First-principles data

Within rev-vdW-DF2//r2SCAN+rVV10, PH3/hydroxylated MgO(111) with 13.1 bridging OH nm⁻² (coverage 1.09 per nm², intact) (remark: not checked against measurements) is found to have an adsorption energy, defined as E(adsorbate/surface) − E(surface) − E(free adsorbate) of -0.17 eV.

Within r2SCAN with a full core hole, an O atom (neighbours Zn at 1.94 Å (which has 4 O), Zn at 1.95 Å (4 O), Zn at 1.98 Å (4 O), Zn at 2.10 Å (4 O)) in amorphous In-Zn oxide (In:Zn = 1:3) (defect-free, quenched sample 6, 1 eV broadening, energy scale calibrated to ZnO's measured peak) (remark: such values missed their lab check; a learned potential made the glass) is found to have an oxygen K-edge XAS onset (0.25 Mb cross-section threshold) of 531.94 eV, an E_centroid (O K-edge XAS, 528–548 eV) of 538.65 eV, an O K-edge XANES peak energy (peak 1 of 2) of 535.1 eV and an O K-edge XAS peak position (peak 2 of 2) of 536.8 eV.

Within r2SCAN+rVV10 on rev-vdW-DF2 geometries, an ordered monolayer of the phosphonic acid C11H25O4P (R-PO(OH)2 → RPO3H* + H*, R = 11-hydroxyundecyl, H* on a surface anion) on bare rutile SnO2(110) (remark: not checked against measurements; sensitive to the slab's thickness; a small difference, which magnifies errors; at one density or more, a proton has passed between the heads, so the equation gives their average form; at one density or more, protons moved, so the layer isn't quite the equation's product) is found to have a differential reaction energy per molecule from 2.33 to 3.11 molecules/nm² (negative = favorable) of -3.1 eV.

An ordered monolayer of the thiol C4H10S (R-SH → RS* + ½ H2, R = butyl) on bare (100) surface of ZrN (4.77 molecules per nm², 1 per cell) was studied in rev-vdW-DF2 (remark: not checked against measurements), where its energy change per molecule on reaction of the gas with the uncoated surface (negative if energy is released) equals -2.14 eV, its monolayer formation energy per unit area from the uncoated surface and the gas (negative if favourable) equals -10.2 eV/nm² and its work function Φ of the uncoated substrate equals 2.74 eV.

A C atom (in C5H3F6O2; bonded to H, O and 2 C) of reacted hexafluoroacetylacetone (enol) (turned into C5H3F6O2 (with H from the slab, on Si)) on hydrogen-passivated Si(110) surface with one H per outermost Si atom (coverage 0.80 per nm²) was studied in PBEsol ΔSCF on r2SCAN+rVV10 geometries (remark: its lab check passed, but had no case like this; other products may be lower), where its C 1s binding energy (referenced to the vacuum level of the adsorbate-free surface, calibrated to one measured line) equals 291.95 eV.

The band of the C-H stretch of CH3 bonded to C (one mode per cell) at the reacting site after the step Pt(MeCp)Me3 → Pt(MeCp)Me2* + Me* on bare Mo(110) surface (1.1 nm² cell) was studied in PBEsol (remark: such values missed their lab check in r2SCAN+rVV10; other bonds also changed, which the equation doesn't show; the product may have lower forms), where its harmonic vibrational wavenumber ν̃ equals 2978 cm⁻¹.

Y/W-codoped Hf0.5Zr0.5O2 in the antipolar Pbca phase, 6.25 cation% Y and 3.12 cation% W (stress-free, one quasi-random Zr15Hf14Y2WO64 cell) was studied in PBEsol (remark: not checked against measurements), where its energy difference from the polar Pca2_1 phase, E − E(Pca2_1) equals -13.5 meV per formula unit.

C on O's site next to Ti on Hf's site in monoclinic HfO2 (P21/c) (charge -2, on the O site with 4 Hf at 2.14 to 2.25 Å, atom: Ti with 1 C at 1.91 Å and 6 O at 2.00 to 2.44 Å, part of the defect) was studied in PBEsol ΔSCF on r2SCAN geometries (remark: such values missed their lab check, which had only other elements), where its Ti 2p core-level binding energy shift relative to substitutional Ti on the Hf site in charge state 0 equals -2.24 eV.

Ti(NMe2)4 adsorbed on fluorinated anatase TiO2(101), with 5.2 terminal F and 5.2 bridging F per nm² (coverage 0.86 per nm², intact) was studied in r2SCAN+rVV10 (remark: the gap nearly closes, so it's sensitive to the cell and method), where its shortest interfacial Ti-F bond, adsorbate Ti to substrate F equals 2.11 Å, its largest Δd(Ti-N) on adsorption equals 0.116 Å and its largest Δd(C-N) on adsorption equals -0.010 Å.

Within r2SCAN, Bi_Ga in zinc-blende GaAs (F-43m) (net spin 1 μB at charge +1 and 0 μB at charge 0) (remark: such values missed their lab check) is found to have a luminescence band width at 0 K for capture of an electron by the defect with charge +1 of 0.11 eV and an emission bandwidth at 0 K for hole capture by a center of charge 0 of 0.11 eV.

Within r2SCAN+rVV10, the band of the S-H stretch of weakly hydrogen-bonded SH2 bonded to Zn (the lower in wavenumber of 2 such; one mode per cell) at the reacting site before the step S-H* + HfCl4 → S-HfCl3* + HCl on one-third dissociated H2S monolayer on zinc-blende ZnS(110) (one molecule per surface Zn, fragments SH and H) (1.2 nm² cell) is found to have a harmonic vibrational wavenumber ν̃ of 2342 cm⁻¹ and a harmonic wavenumber with deuterium substituted for hydrogen of 1685 cm⁻¹.

aqueous [Fe(C3H4N2)2(H2O)4]²⁺ (octahedral, quintet, ligand bound by 2 ring N, protonated at ring N ×2; ligand, in any protonation state: pyrazole) was studied in B3LYP-D4/C-PCM with no outer waters, where its r(Fe–N_ring) equals 2.124 Å, its distance from Fe to the nearest coordinated water oxygen equals 2.175 Å and its longest Fe–OH2 bond length equals 2.236 Å.